Computed values

Sr$_{3}$Ga$_{2}$N$_{4}$ in C2/c, mobile electrons
functional: HSE06 with spin–orbit coupling
S (300 K, doping 1e+18 cm⁻³): -317 μV/K
S (300 K, doping 1e+19 cm⁻³): -139 μV/K
S (300 K, doping 1e+20 cm⁻³): -39 μV/K

Pr$_{2}$Ti$_{2}$O$_{5}$S$_{2}$ in I4/mmm, mobile electrons
functional: r²SCAN with spin–orbit coupling
remark: The undoped crystal's own electrons and holes change the coefficient by 10 μV/K or more up to 10¹⁸ per cm³ at 900 K, and the second set's often at heavier doping and lower temperature too. Those values hang on the gap, and on giving electrons and holes the same relaxation time. r2SCAN usually makes a gap too narrow. In the DFT code and without spin-orbit coupling, HSE06 gives these bands a gap of 2.05 eV
S (300 K, doping 1e+18 cm⁻³): -567 μV/K
S (300 K, doping 1e+19 cm⁻³): -369 μV/K
S (300 K, doping 1e+20 cm⁻³): -176 μV/K
S (300 K, doping 1e+21 cm⁻³): -33 μV/K

Ca$_{4}$BiAsO in I4mm, mobile electrons
functional: r²SCAN with spin–orbit coupling
S (300 K, doping 1e+18 cm⁻³): -361 μV/K
S (300 K, doping 1e+19 cm⁻³): -176 μV/K
S (300 K, doping 1e+20 cm⁻³): -58 μV/K

CaAlSiH in P3m1, mobile electrons
functional: r²SCAN with spin–orbit coupling
remark: The undoped crystal's own electrons and holes change the coefficient by 10 μV/K or more up to 10¹⁸ per cm³ at 600 K and up to 10¹⁹ at 900 K, and the second set's often at heavier doping and lower temperature too. Those values hang on the gap, and on giving electrons and holes the same relaxation time. r2SCAN usually makes a gap too narrow. HSE06 gives these bands a gap of 0.89 eV
S (300 K, doping 1e+18 cm⁻³): -540 μV/K
S (300 K, doping 1e+19 cm⁻³): -343 μV/K
S (300 K, doping 1e+20 cm⁻³): -155 μV/K
S (300 K, doping 1e+21 cm⁻³): -34 μV/K

wurtzite-derived ZnSiN$_{2}$, mobile electrons
functional: r²SCAN with spin–orbit coupling
S (300 K, doping 1e+18 cm⁻³): -356 μV/K
S (300 K, doping 1e+19 cm⁻³): -171 μV/K
S (300 K, doping 1e+20 cm⁻³): -49 μV/K

Na$_{2}$ZnS$_{2}$ in Ibam, p-type carriers
functional: HSE06 with spin–orbit coupling
S (300 K, doping 1e+18 cm⁻³): 623 μV/K
S (300 K, doping 1e+19 cm⁻³): 426 μV/K
S (300 K, doping 1e+20 cm⁻³): 239 μV/K
S (300 K, doping 1e+21 cm⁻³): 90 μV/K

NdTeCl in P4/nmm, mobile electrons
functional: r²SCAN with spin–orbit coupling
remark: The undoped crystal's own electrons and holes change the coefficient by 10 μV/K or more up to 10¹⁸ per cm³ at 600 K and up to 10¹⁹ at 900 K, and the second set's often at heavier doping and lower temperature too. Those values hang on the gap, and on giving electrons and holes the same relaxation time. r2SCAN usually makes a gap too narrow. In the DFT code and without spin-orbit coupling, HSE06 gives these bands a gap of 1.00 eV
S (300 K, doping 1e+18 cm⁻³): -382 μV/K
S (300 K, doping 1e+19 cm⁻³): -193 μV/K
S (300 K, doping 1e+20 cm⁻³): -58 μV/K

carlfriesite (CaTe$_{3}$O$_{8}$), p-type carriers
functional: r²SCAN with spin–orbit coupling
S (300 K, doping 1e+18 cm⁻³): 689 μV/K
S (300 K, doping 1e+19 cm⁻³): 490 μV/K
S (300 K, doping 1e+20 cm⁻³): 292 μV/K
S (300 K, doping 1e+21 cm⁻³): 95 μV/K

molybdite (MoO$_{3}$), mobile electrons
functional: HSE06 with spin–orbit coupling
S (300 K, doping 1e+18 cm⁻³): -600 μV/K
S (300 K, doping 1e+19 cm⁻³): -402 μV/K
S (300 K, doping 1e+20 cm⁻³): -212 μV/K
S (300 K, doping 1e+21 cm⁻³): -60 μV/K

Sc$_{2}$Rh$_{5}$AlB$_{2}$ in P4/mbm, mobile electrons
functional: r²SCAN with spin–orbit coupling
remark: The undoped crystal's own electrons and holes change the coefficient by 10 μV/K or more up to 10²¹ per cm³ at 300 K, up to 10²¹ at 600 K and up to 10²¹ at 900 K, and the second set's often at heavier doping and lower temperature too. Those values, of which some even have their sign reversed, hang on the overlap, and on giving electrons and holes the same relaxation time. r2SCAN can close a real gap. HSE06 gives these bands no gap
S (300 K, doping 1e+18 cm⁻³): 26 μV/K
S (300 K, doping 1e+19 cm⁻³): 26 μV/K
S (300 K, doping 1e+20 cm⁻³): 26 μV/K
S (300 K, doping 1e+21 cm⁻³): 25 μV/K

CaRhIn$_{4}$ in Pmma, mobile electrons
functional: HSE06 with spin–orbit coupling
S (300 K, doping 1e+18 cm⁻³): 1 μV/K
S (300 K, doping 1e+19 cm⁻³): 1 μV/K
S (300 K, doping 1e+20 cm⁻³): 1 μV/K
S (300 K, doping 1e+21 cm⁻³): 2 μV/K

half-Heusler MgCuBi, mobile electrons
functional: r²SCAN with spin–orbit coupling
remark: The undoped crystal's own electrons and holes change the coefficient by 10 μV/K or more up to 10²¹ per cm³ at 300 K, up to 10²¹ at 600 K and up to 10²¹ at 900 K, and the second set's often at heavier doping and lower temperature too. Those values hang on the overlap, and on giving electrons and holes the same relaxation time. r2SCAN can close a real gap. HSE06 gives these bands no gap
S (300 K, doping 1e+18 cm⁻³): -3 μV/K
S (300 K, doping 1e+19 cm⁻³): -3 μV/K
S (300 K, doping 1e+20 cm⁻³): -4 μV/K
S (300 K, doping 1e+21 cm⁻³): -6 μV/K

CsYZnSe$_{3}$ in Cmcm, mobile electrons
functional: r²SCAN with spin–orbit coupling
S (300 K, doping 1e+18 cm⁻³): -503 μV/K
S (300 K, doping 1e+19 cm⁻³): -309 μV/K
S (300 K, doping 1e+20 cm⁻³): -138 μV/K
S (300 K, doping 1e+21 cm⁻³): -38 μV/K

ordered In$_{2.5}$Ga$_{0.5}$F$_{4}$ in I$\bar{4}$, mobile electrons
functional: r²SCAN with spin–orbit coupling
S (300 K, doping 1e+18 cm⁻³): -545 μV/K
S (300 K, doping 1e+19 cm⁻³): -349 μV/K
S (300 K, doping 1e+20 cm⁻³): -165 μV/K
S (300 K, doping 1e+21 cm⁻³): -47 μV/K

cinnabar (HgS), mobile electrons
functional: HSE06 with spin–orbit coupling
S (300 K, doping 1e+18 cm⁻³): -411 μV/K
S (300 K, doping 1e+19 cm⁻³): -218 μV/K
S (300 K, doping 1e+20 cm⁻³): -65 μV/K

La2Ti2O7 in Cmc21, holes
functional: HSE06 with spin–orbit coupling
S (300 K, doping 1e+18 cm⁻³): 702 μV/K
S (300 K, doping 1e+19 cm⁻³): 504 μV/K
S (300 K, doping 1e+20 cm⁻³): 305 μV/K
S (300 K, doping 1e+21 cm⁻³): 109 μV/K

Ba$_{3}$Bi$_{2}$O$_{6}$ in I4/mmm, mobile electrons
functional: r²SCAN with spin–orbit coupling
remark: The undoped crystal's own electrons and holes change the coefficient by 10 μV/K or more up to 10¹⁸ per cm³ at 600 K and up to 10¹⁹ at 900 K, and the second set's often at heavier doping and lower temperature too. Those values, of which some even have their sign reversed, hang on the gap, and on giving electrons and holes the same relaxation time. r2SCAN usually makes a gap too narrow. HSE06 gives these bands a gap of 1.01 eV
S (300 K, doping 1e+18 cm⁻³): -615 μV/K
S (300 K, doping 1e+19 cm⁻³): -417 μV/K
S (300 K, doping 1e+20 cm⁻³): -222 μV/K
S (300 K, doping 1e+21 cm⁻³): -44 μV/K

Ba$_{4}$Bi$_{2}$O in I4/mmm, p-type carriers
functional: HSE06 with spin–orbit coupling
S (300 K, doping 1e+18 cm⁻³): 350 μV/K
S (300 K, doping 1e+19 cm⁻³): 170 μV/K
S (300 K, doping 1e+20 cm⁻³): 42 μV/K

CdZrF$_{6}$ in Fm$\bar{3}$m, mobile electrons
functional: r²SCAN with spin–orbit coupling
S (300 K, doping 1e+18 cm⁻³): -447 μV/K
S (300 K, doping 1e+19 cm⁻³): -253 μV/K
S (300 K, doping 1e+20 cm⁻³): -91 μV/K
S (300 K, doping 1e+21 cm⁻³): -18 μV/K

MgGe$_{2}$O$_{5}$ in P$\bar{1}$, p-type carriers
functional: HSE06 with spin–orbit coupling
S (300 K, doping 1e+18 cm⁻³): 695 μV/K
S (300 K, doping 1e+19 cm⁻³): 497 μV/K
S (300 K, doping 1e+20 cm⁻³): 301 μV/K
S (300 K, doping 1e+21 cm⁻³): 121 μV/K

SrS2O7 in P-1, electrons
functional: r²SCAN with spin–orbit coupling
S (300 K, doping 1e+18 cm⁻³): -434 μV/K
S (300 K, doping 1e+19 cm⁻³): -241 μV/K
S (300 K, doping 1e+20 cm⁻³): -85 μV/K

TlSbP$_{2}$S$_{6}$ in P2$_{1}$, p-type carriers
functional: HSE06 with spin–orbit coupling
S (300 K, doping 1e+18 cm⁻³): 656 μV/K
S (300 K, doping 1e+19 cm⁻³): 458 μV/K
S (300 K, doping 1e+20 cm⁻³): 267 μV/K
S (300 K, doping 1e+21 cm⁻³): 89 μV/K

BaAu$_{2}$F$_{8}$ in I$\bar{4}$, p-type carriers
functional: r²SCAN with spin–orbit coupling
remark: The holes are so heavy that they may hop rather than move in bands, which the calculation assumes
S (300 K, doping 1e+18 cm⁻³): 783 μV/K
S (300 K, doping 1e+19 cm⁻³): 585 μV/K
S (300 K, doping 1e+20 cm⁻³): 386 μV/K
S (300 K, doping 1e+21 cm⁻³): 186 μV/K

Ba2CaIn2As4 in C2/m, electrons
functional: r²SCAN with spin–orbit coupling
remark: The undoped crystal's own electrons and holes change the coefficient by 10 μV/K or more up to 10¹⁸ per cm³ at 600 K and up to 10¹⁹ at 900 K, and the second set's often at heavier doping and lower temperature too. Those values hang on the gap, and on giving electrons and holes the same relaxation time. r2SCAN usually makes a gap too narrow. HSE06 gives these bands a gap of 0.76 eV
S (300 K, doping 1e+18 cm⁻³): -374 μV/K
S (300 K, doping 1e+19 cm⁻³): -189 μV/K
S (300 K, doping 1e+20 cm⁻³): -84 μV/K
S (300 K, doping 1e+21 cm⁻³): -14 μV/K

InSbSe$_{3}$ in Cmc2$_{1}$, mobile electrons
functional: HSE06 with spin–orbit coupling
S (300 K, doping 1e+18 cm⁻³): -333 μV/K
S (300 K, doping 1e+19 cm⁻³): -161 μV/K
S (300 K, doping 1e+20 cm⁻³): -62 μV/K

CaY2Te4 in P2/m, holes
functional: HSE06 with spin–orbit coupling
S (300 K, doping 1e+18 cm⁻³): 370 μV/K
S (300 K, doping 1e+19 cm⁻³): 190 μV/K
S (300 K, doping 1e+20 cm⁻³): 87 μV/K
S (300 K, doping 1e+21 cm⁻³): 23 μV/K

ordered Mg$_{0.5}$Cd$_{0.25}$Zn$_{0.25}$S in I$\bar{4}$2m, mobile electrons
functional: HSE06 with spin–orbit coupling
S (300 K, doping 1e+18 cm⁻³): -308 μV/K
S (300 K, doping 1e+19 cm⁻³): -131 μV/K
S (300 K, doping 1e+20 cm⁻³): -35 μV/K

Ag$_{2}$CdGeS$_{4}$ in I$\bar{4}$2m, p-type carriers
functional: HSE06 with spin–orbit coupling
S (300 K, doping 1e+18 cm⁻³): 575 μV/K
S (300 K, doping 1e+19 cm⁻³): 379 μV/K
S (300 K, doping 1e+20 cm⁻³): 202 μV/K
S (300 K, doping 1e+21 cm⁻³): 84 μV/K

Ca3(BO3)2 in R-3c, electrons
functional: r²SCAN with spin–orbit coupling
S (300 K, doping 1e+18 cm⁻³): -416 μV/K
S (300 K, doping 1e+19 cm⁻³): -224 μV/K
S (300 K, doping 1e+20 cm⁻³): -75 μV/K

NaInW$_{2}$O$_{8}$ in P2/c, mobile electrons
functional: HSE06 with spin–orbit coupling
remark: The electrons are so heavy that they may hop rather than move in bands, which the calculation assumes
S (300 K, doping 1e+18 cm⁻³): -771 μV/K
S (300 K, doping 1e+19 cm⁻³): -572 μV/K
S (300 K, doping 1e+20 cm⁻³): -374 μV/K
S (300 K, doping 1e+21 cm⁻³): -173 μV/K

chalcopyrite LiInTe$_{2}$ in I$\bar{4}$2d, mobile electrons
functional: HSE06 with spin–orbit coupling
S (300 K, doping 1e+18 cm⁻³): -316 μV/K
S (300 K, doping 1e+19 cm⁻³): -145 μV/K
S (300 K, doping 1e+20 cm⁻³): -90 μV/K
S (300 K, doping 1e+21 cm⁻³): -55 μV/K

CuHgInTe$_{3}$ in Cm, mobile electrons
functional: HSE06 with spin–orbit coupling
S (300 K, doping 1e+18 cm⁻³): -124 μV/K
S (300 K, doping 1e+19 cm⁻³): -45 μV/K